compound, space group, functional, remark, me* [m_0]
Sn2GeSiN4, Pmc21, optB88-vdW, -, 0.30
GeSn5N8, "I-4, No. 82", PBEsol, doubtful: the gap is so narrow that the bands may be inverted, 0.14
Ba2SrTi3O9, "P3m1, No. 156", WC, -, 1.25
MgZn2S2Se, "Imm2, No. 44", GLLB-SC, -, 0.22